DFT results

r²SCAN run on Σ43 (335)[1-10] symmetric tilt grain boundary in fcc Cu (remark: this method missed its lab check) finished: grain boundary energy = 0.699 J/m², excess volume per area = 0.10 Å
GGA-PBEsol run on Σ35 (513)[11-2] symmetric tilt grain boundary in bcc W (remark: the same calculation in r2SCAN missed its lab check) finished: grain boundary energy = 2.810 J/m²
RPBE run on Σ3 [1-10] tilt ATGB in fcc Ir with (7 7 -11) and (-5 -5 13) terminating planes (remark: the same calculation in r2SCAN missed its lab check) finished: grain boundary energy = 1.178 J/m²